First-principles data

crystal	symmetry	functional	shortest Pt nearest-neighbour distance [Å]	maximum first-shell bond length around platinum [Å]
PtAgCu4	Pm	PBEsol	2.590	2.847
CoPt₃Ni₄Si₈	Cm, #8	PBEsol	2.404	2.874
ZrPtSe₄	P2/c, #13	PBE+D3(BJ)	2.525	2.611
Co₂Pt₂PdNi	C2/m, #12	PBE	2.634	2.701
Pt₃Cd₄	C2/m, #12	PBE	2.720	2.866
Pt₆Si₅	P2₁/m, #11	r2SCAN	2.338	3.017
Fe₃Co₂Pt	P2/m, #10	PBE	2.589	2.689
PtCuAl2	P2/m	PBEsol	2.604	2.831
CoPt₂NiSi₄	Pm, #6	PBEsol	2.367	2.805
ordered PtSi₀.₇₅Ge₀.₂₅	Pm, #6	r2SCAN	2.401	3.015
PtNi₃GeSi₃	Pm, #6	PBE	2.384	2.847
ZrSn₂PtSe₈	C2/m, #12	r2SCAN	2.519	2.555